Computed values

rhombohedral MgHfAs2 (R-3m) by r2SCAN → modulus of rigidity 50.1 GPa, modulus of elasticity 126 GPa, transverse contraction ratio 0.25, mass density 7.13 g cm⁻³, inverse volume compressibility 85.4 GPa, A^U 0.19
tetragonal SrHF (P4/nmm) by r2SCAN → Sr-site V_zz 0.138 ×10²¹ V/m², electric field gradient asymmetry η at the strontium nucleus 0.00, unsigned quadrupole coupling constant (QCC) of Sr 1.02 MHz, highest ν_NQR(Sr) 0.170 MHz, H-site V_zz 0.021 ×10²¹ V/m², electric field gradient asymmetry η at the hydrogen nucleus 0.00
elpasolite Cs2NaHoCl6 by r2SCAN+rVV10 → mean Bader basin volume V_Bader of Cs 38.3 Å3, mean Bader basin volume V_Bader of Na 8.6 Å3, mean Bader basin volume V_Bader of Ho 14.2 Å3, mean Bader basin volume V_Bader of Cl 33.2 Å3
LiAc3Co2O9 (P-3m1) by r2SCAN+U → splitting between the top valence band and the next same-spin band 0.00 eV
monoclinic Eu2NbVO6 (P21/c) by r2SCAN+U → unsigned quadrupole coupling constant (QCC) of Nb 12.6 MHz, highest ν_NQR(Nb) 2.09 MHz, V-site V_zz 4.08 ×10²¹ V/m², electric field gradient asymmetry η at the vanadium nucleus 0.25, unsigned quadrupole coupling constant (QCC) of V 5.13 MHz, highest ν_NQR(V) 1.09 MHz
orthorhombic Mg3Ag3Au2 (Pmmm) by r2SCAN → mean Bader basin volume V_Bader of Mg 5.9 Å3, mean Bader basin volume V_Bader of Ag 22.1 Å3, mean Bader basin volume V_Bader of Au 28.2 Å3
tetragonal Rb2CaSnO4 (I-4) by r2SCAN → r2SCAN-calculated gap in the absence of spin-orbit effects 3.30 eV
tetragonal La2CoZnBi (P4/mmm) by r2SCAN+rVV10 → density of states at the Fermi energy including spin-orbit interaction 0.33 per eV per atom
orthorhombic Sr2MgWN4 (Pmmn) by r2SCAN shifted to the HSE06 gap → theoretical absorption onset energy minus bandgap 0.20 eV, direct absorption edge (α = 10 μm⁻¹) 4.29 eV, direct optical absorption coefficient α at λ = 589 nm 0.00 per μm, ideal solar cell efficiency for a 0.5 μm thick absorber with direct absorption only 4.9 %
orthorhombic WRh6Zn5 (Cmmm) by r2SCAN → enthalpy of formation -0.45 eV atom⁻¹
ScRhCuZn (F-43m) by r2SCAN → CIELAB lightness 72, a* coordinate in CIELAB color space 5, colour coordinate b* 0.00, C*_ab 5
Cs3TlNi2F9 (P-3m1) by r2SCAN+U shifted to the HSE06 gap → theoretical absorption onset energy minus bandgap 0.33 eV, direct absorption edge (α = 10 μm⁻¹) 3.20 eV, direct optical absorption coefficient α at λ = 589 nm 0.00 per μm, ideal solar cell efficiency for a 0.5 μm thick absorber with direct absorption only 12.8 %
monoclinic Cs7Fe4F15 (P21/c) by HSE06 → theoretical band-gap energy 3.43 eV
Ti3SnN2 (P63/mmc) by r2SCAN → spectral reflectance R(λ) at 450 nm 50 %, spectral reflectance R(λ) at 550 nm 61 %, spectral reflectance R(λ) at 633 nm 63 %, spectral reflectance R(λ) at 650 nm 63 %
Ce2PaHfN4 (P2/m) by r2SCAN → mean atomic volume 14.7 Å³ per atom
Sc8C3O3N (R-3m) by r2SCAN → electronic density of states at the Fermi level N(E_F) 0.19 per eV per atom